DFT results

compound; symmetry; system; method; remark; result; experimental value
ScTaC2; R-3m; -; PET-OMat-S (machine-learned potential); -; lowest optical-branch frequency at the BZ center (negative for an imaginary mode) 167.8 cm⁻¹; -
InGa3Sb4; P-43m; -; PBEsol0; -; average volume per atom 29.3 A^3/atom; -
TlSbF6; R-3; -; r²SCAN; -; directional harmonic mean hole mass ⟨1/mh*⟩⁻¹ 3.604 m₀; -
K2PdCl3Br; Amm2; -; HSE06; -; average volume per atom 31.5 A^3/atom; -
SiSn; P-6m2; at 0.5 GPa; HSE06; -; average volume per atom 26.8 A^3/atom; -
ordered MgS0.6Te0.4; Imm2; -; PBEsol+D3(BJ); -; E_f -1.18 eV per atom; -
PtNi; R-3m; on the lattice of CuNi; HSE06; -; computed energy band gap 0.00 eV; unstrained Pt0.5Ni0.5 (alloy, disordered fcc, Fm-3m): band gap = 0 eV (a metal, no gap)
Lu2InSn3O6; C2/m; -3% biaxial strain in the (010) plane, other dimensions held; SevenNet-l3i5 (machine-learned potential); -; "ΔE vs. the undeformed cell 27.64 meV per atom; mean in-plane stress σ∥ (positive = tensile) -10.02 GPa"; -
Sr6HfO8; Fm-3m; -; PET-OMAD-S (machine-learned potential); -; "lowest optical-branch frequency at the BZ center (negative for an imaginary mode) 69.38 cm⁻¹; average κL at 300 K 4.431 W m-1 K-1; isotropic average of the lattice thermal conductivity tensor at 300 K in the absence of isotopic disorder 4.440 W m-1 K-1"; -
Sr2Zn3; Immm; -; MACE-MPA-0 (machine-learned potential); -; lowest optical-branch frequency at the BZ center (negative for an imaginary mode) 52.82 cm⁻¹; -
Pb3SnO6; R-3; -; HSE06; -; computed energy band gap 1.67 eV; -
Sr2Y3ScO8; Pmn2_1; -; r²SCAN; -; average distance d_avg from Sc to the 6 nearest atoms 2.177 Å; -
PoO2; Fm-3m; +2% biaxial strain in the (001) plane; HSE06; without LO-TO splitting; highest phonon wavenumber at q = 0 (without LO–TO splitting) 482 cm⁻¹; -
Sc4Pd3PtBi4; P-43m; on the lattice of Gd4Pd3PtBi4; PBEsol+DMFT; -; "largest long-lived d-shell local moment in the paramagnetic state 0.021 Bohr magnetons; largest instantaneous d-shell moment m_inst 0.695 Bohr magnetons"; -
Cd3Zn3SeTe5; P3m1; -; HSE06; -; "unit cell dimension a 4.430 Å; c lattice constant 21.98 Å; mass density 5.559 g/cm³; mean nearest-neighbour distance 2.686 Å; minimum first-shell distance around Zn 2.477 Å; maximum first-shell bond length around zinc 2.700 Å"; -
LiTiPdGa; F-43m; -; SCAN; -; computed energy band gap 0.97 eV; -